{"formula": "MnGaSi", "sg": "P4/nmm", "xc": "r2SCAN", "maximum on-site magnetic moment [Bohr magnetons]": 2.39, "J_s [T]": 0.62, "abs(P(E_F)) [%]": 35, "energetic preference for ferromagnetism over the lowest-lying alternative ordering [meV per magnetic atom]": 35}
{"formula": "Mn2RuAl", "sg": "F-43m", "xc": "r2SCAN", "maximum on-site magnetic moment [Bohr magnetons]": 3.66, "J_s [T]": 0.00, "abs(P(E_F)) [%]": 0.00, "energetic preference for ferromagnetism over the lowest-lying alternative ordering [meV per magnetic atom]": -189}
{"formula": "τ-Mo2Co21B6", "xc": "r2SCAN", "maximum on-site magnetic moment [Bohr magnetons]": 2.12, "J_s [T]": 1.03, "abs(P(E_F)) [%]": 44, "energetic preference for ferromagnetism over the lowest-lying alternative ordering [meV per magnetic atom]": 20}
{"formula": "Mn2SiB2", "sg": "P4/mbm", "xc": "r2SCAN", "maximum on-site magnetic moment [Bohr magnetons]": 2.17, "J_s [T]": 0.00, "abs(P(E_F)) [%]": 0.00, "energetic preference for ferromagnetism over the lowest-lying alternative ordering [meV per magnetic atom]": -95}